harmonic transition-state theory on rev-vdW-DF2 gives *CH3CH2CH3 → *CH3CH2CH2 + *H on theta-CuAl2(001) (Al-terminated) (remark: this method missed its lab check on barriers) a log10 of the rate constant of the forward reaction in s⁻¹ at 200 °C of -1.6, a log10 of the rate constant of the forward reaction in s⁻¹ at 300 °C of 0.7, a log10 of the rate constant of the forward reaction in s⁻¹ at 400 °C of 2.4, a base-10 logarithm of the per-site reverse rate constant in s⁻¹ at 300 °C and unit coverages of 3.0 and a log₁₀ of the surface reaction probability per collision from the gas phase at 300 °C of -12.0.
harmonic transition-state theory on RPBE//rev-vdW-DF2 predicts that CH2CHCH(CH2)O(a) → CH2CH(O)CHCH(a) + H(a) on the Ir(111) facet has a log10 of the rate constant of the forward reaction in s⁻¹ at 200 °C of 7.9, a log10 of the rate constant of the forward reaction in s⁻¹ at 300 °C of 8.8, a log10 of the rate constant of the forward reaction in s⁻¹ at 400 °C of 9.5 and a base-10 logarithm of the per-site reverse rate constant in s⁻¹ at 300 °C and unit coverages of 8.5.
harmonic transition-state theory on r2SCAN+rVV10//rev-vdW-DF2 predicts that SiClI2(ads) → SiI2(ads) + Cl(ads) on CoSi2(110) with mixed Co/Si termination (remark: the same calculation in rev-vdW-DF2 missed its lab check on barriers) has a log10 of the rate constant of the forward reaction in s⁻¹ at 200 °C of 7.1, a log10 of the rate constant of the forward reaction in s⁻¹ at 300 °C of 8.1 and a log10 of the rate constant of the forward reaction in s⁻¹ at 400 °C of 8.7.
harmonic transition-state theory on optB88-vdW//rev-vdW-DF2 predicts that the reaction SiHOC(CH3)(CHC(CH3)(O))* → SiOC(CH3)(CHC(CH3)(O))* + H* on Si-terminated IrSi(011) (axes b < a < c) (remark: the same calculation in rev-vdW-DF2 missed its lab check on barriers) has a log10 of the rate constant of the forward reaction in s⁻¹ at 200 °C of 5.0, a log10 of the rate constant of the forward reaction in s⁻¹ at 300 °C of 6.4, a log10 of the rate constant of the forward reaction in s⁻¹ at 400 °C of 7.5 and a base-10 logarithm of the per-site reverse rate constant in s⁻¹ at 300 °C and unit coverages of 10.3.
harmonic transition-state theory on optB88-vdW//rev-vdW-DF2 gives the reaction SiI* → I* + Si* on Mo(110) precovered with 16.9 Si per nm² (1.12 nm² cell) (remark: the same calculation in rev-vdW-DF2 missed its lab check on clean surfaces' barriers; the surface itself rearranges; the barrier may be too high, as the path starts above the reactants' lowest state; the saddle has no imaginary mode on a rigid slab) a log10 of the rate constant of the forward reaction in s⁻¹ at 200 °C of 8.2, a log10 of the rate constant of the forward reaction in s⁻¹ at 300 °C of 9.1 and a log10 of the rate constant of the forward reaction in s⁻¹ at 400 °C of 9.7.
harmonic transition-state theory on r2SCAN+rVV10//rev-vdW-DF2 predicts that Ta(NH3)F3(ads) → TaF3(ads) + NH3(ads) on ε-TaN(10-11) (N termination) (remark: the same calculation in rev-vdW-DF2 missed its lab check on barriers) has a log10 of the rate constant of the forward reaction in s⁻¹ at 200 °C of 9.1, a log10 of the rate constant of the forward reaction in s⁻¹ at 300 °C of 9.8, a log10 of the rate constant of the forward reaction in s⁻¹ at 400 °C of 10.3 and a base-10 logarithm of the per-site reverse rate constant in s⁻¹ at 300 °C and unit coverages of 3.3.
harmonic transition-state theory on RPBE//rev-vdW-DF2 gives the reaction Ru(chd)(CO)3* → Ru(chd)(CO)2* + CO* on Ru(0001) precovered with 7.5 O per nm² (1.59 nm² cell, chd: 1,3-cyclohexadiene) (remark: may be too fast, as any rise to the separated fragments isn't counted) a log10 of the rate constant of the forward reaction in s⁻¹ at 200 °C of 7.9, a log10 of the rate constant of the forward reaction in s⁻¹ at 300 °C of 8.8, a log10 of the rate constant of the forward reaction in s⁻¹ at 400 °C of 9.4 and a log10(sr) at 300 °C, with sr the reactive sticking coefficient without blocking by the layer of -12.0.
harmonic transition-state theory on rev-vdW-DF2 predicts that the reaction Ni(acac)* + O* → Ni(CH3C(O)CHC(CH2)O)* + OH* on Ni(111) (acac: acetylacetonate) (remark: this method missed its lab check on barriers; the barrier may be too low, as DFT didn't follow the whole path) has a log10 of the forward rate coefficient in s⁻¹ per surface site at 200 °C, for unit coverages of the reactants of 4.2, a log10 of the forward rate coefficient in s⁻¹ per surface site at 300 °C, for unit coverages of the reactants of 5.5, a log10 of the forward rate coefficient in s⁻¹ per surface site at 400 °C, for unit coverages of the reactants of 6.4 and a base-10 logarithm of the per-site reverse rate constant in s⁻¹ at 300 °C and unit coverages of 5.5.
harmonic transition-state theory on rev-vdW-DF2 gives the reaction SiHCH3* → SiCH3* + H* on Si-terminated ZrSi2(021) (axes c < a < b) (remark: this method missed its lab check on barriers) a log10 of the rate constant of the forward reaction in s⁻¹ at 200 °C of 10.9, a log10 of the rate constant of the forward reaction in s⁻¹ at 300 °C of 11.4, a log10 of the rate constant of the forward reaction in s⁻¹ at 400 °C of 11.7 and a base-10 logarithm of the per-site reverse rate constant in s⁻¹ at 300 °C and unit coverages of 7.1.
harmonic transition-state theory on rev-vdW-DF2 predicts that Al(CH3)F* → AlF* + CH3* on Al/Ni-terminated NiAl(110) (remark: this method missed its lab check on barriers) has a log10 of the rate constant of the forward reaction in s⁻¹ at 200 °C of 2.8, a log10 of the rate constant of the forward reaction in s⁻¹ at 300 °C of 4.4, a log10 of the rate constant of the forward reaction in s⁻¹ at 400 °C of 5.6 and a base-10 logarithm of the per-site reverse rate constant in s⁻¹ at 300 °C and unit coverages of 11.4.
harmonic transition-state theory on optB88-vdW//rev-vdW-DF2 gives the reaction RhCp(CO)2* → Rh(CO)2* + (Cp)* on Rh(111) precovered with 3.8 NH per nm² (1.57 nm² cell) (remark: the same calculation in rev-vdW-DF2 missed its lab check on clean surfaces' barriers; DFT didn't follow the whole path; may be too fast, as any rise to the separated fragments isn't counted) a log10 of the rate constant of the forward reaction in s⁻¹ at 200 °C of 7.6, a log10 of the rate constant of the forward reaction in s⁻¹ at 300 °C of 8.4, a log10 of the rate constant of the forward reaction in s⁻¹ at 400 °C of 9.1 and a log10(sr) at 300 °C, with sr the reactive sticking coefficient without blocking by the layer of 0.0.
harmonic transition-state theory on optB88-vdW//rev-vdW-DF2 predicts that the surface step CH3C(CH3)C(CH3)CH3(ads) → CH3C(CH2)C(CH3)CH3(ads) + H(ads) on CsCl-structured RuSi(110) with mixed Ru/Si termination (remark: the same calculation in rev-vdW-DF2 missed its lab check on barriers) has a log10 of the rate constant of the forward reaction in s⁻¹ at 200 °C of 3.9, a log10 of the rate constant of the forward reaction in s⁻¹ at 300 °C of 5.5, a log10 of the rate constant of the forward reaction in s⁻¹ at 400 °C of 6.6, a base-10 logarithm of the per-site reverse rate constant in s⁻¹ at 300 °C and unit coverages of 6.3 and a log₁₀ of the surface reaction probability per collision from the gas phase at 300 °C of -7.0.